First-principles data

[PBE+D3(BJ)] BiSbSe2Te, atomically thin sheet, +2% uniaxial strain along a shortest lattice vector: ionisation energy = 5.57 eV
[GGA-PBE] MoS6W2, atomically thin sheet, -1% biaxial strain in its plane: ionisation energy = 5.79 eV
[PBE+D3(BJ)] GeSeSnTe, atomically thin sheet, -0.8% uniaxial strain in its plane, at right angles to a shortest lattice vector (remark: doubtful): ionisation energy = 4.29 eV
[GGA-PBE] Bi3InSe3Te3, atomically thin sheet (remark: doubtful): ionisation energy = 5.60 eV